1. MoSi2(112) surface reaction MoO2Cl2* → MoO2Cl* + Cl* (tetragonal structure, Si-terminated slab, 8.1 at./nm² of preadsorbed Cl), 1.24 nm² cell: rev-vdW-DF2 (remark: this method missed its lab check on clean surfaces' barriers; the layer has a lower arrangement that the search missed; the surface itself rearranges; the layer rearranges into a higher form than its reference, and a lower one may exist; may include a further rebuilding of the surface; any barrier to entering the layer is left out; no saddle was found on the path) energy of the proposed path's top relative to the gas-phase reactant -0.60 eV